{"compound": "amorphous Sn₀.₅₈Ge₀.₂₈In₀.₁₄Ox", "method": "r2SCAN+rVV10", "remark": "a learned potential made the glass", "electronic dielectric constant": 3.98, "static dielectric constant": 14.2}